Computed values

Formula; Case; Theory; Remark; ΔE_uptake of the ligand [eV]
amorphous Al2O3 surface with an F coverage of 7.2 nm⁻²; reaction Al(CH3)2* + F* + CH4(g) → Al(CH3)3* + HF(g) at a top Al atom (originally bonded to 2 O and 2 F), 1.11 nm² surface cell; ωB97M-V//r²SCAN+rVV10; "not checked against measurements; a state may be metastable; one patch of a glass that a learned potential made; the surface is metastable, as it has a lower form"; 3.22